When Ti₃Ir₃Ge₂Si (P6̄2m) is calculated with r2SCAN (remark: metallic, and in good metals electrons carry most of the heat), the Pugh ratio (K/G) is 2.13, the longitudinal sound velocity is 5.68 km s⁻¹, the shear-wave speed c_s is 3.05 km s⁻¹, the average sound velocity is 3.41 km s⁻¹, the T_D is 413 K and the minimum lattice thermal conductivity is 1.1 W/(m K).